Crystal	Symmetry	System	Method	Remark	Result
TiTaMnIr	-	(110) thin film, about 9 Å thick, with Pd for the outermost Ir	r2SCAN meta-GGA	-	near-Fermi-level density of states (DOS, window half-width ≈ 0.2 eV) 0.584 states/eV per atom
Al₂NP(010) slab	Cm, monoclinic	3.5 Å film	HISS	doubtful: it includes the strain energy of another functional's geometry	specific surface energy 0.8 J m⁻²
Sr2MnO3F	P4/nmm	(100) surface, 9.5 Å film	HSE06 hybrid DFT	not the ground state; doubtful	calculated E_gap 1.0 eV
FrLiZnPo₂(100) slab	I4̄m2, tetragonal	6.8 Å film	r2SCAN meta-GGA	-	specific surface energy 0.3 J m⁻²
YSc₅InN₇	R3m, rhombohedral	Pb incorporated on the Sc sublattice (site 2 of 5), 1 in 15	r2SCAN meta-GGA	-	cell length a 3.269 Å; c 55.53 Å; ⟨d_NN⟩ (dopant site, 6-fold coordination) 2.442 Å; relative change in volume per atom 1.847 %
Ba₂Au₃Sn₄As	P4̄m2, tetragonal	neutral Ba vacancy, 30-atom cell	DFT (PBEsol)	-	near-Fermi-level density of states (DOS, window half-width ≈ 0.4 eV) 0.435 states/eV per atom
Cs2Cu2Cd2SeS3	Cm	-	vdW-DF2	-	electron effective mass m* 0.32 mₑ
Pb₃CdS₄(100) slab	Imm2, orthorhombic	4.1 Å film	SG4	doubtful: it includes the strain energy of another functional's geometry	specific surface energy 0.2 J m⁻²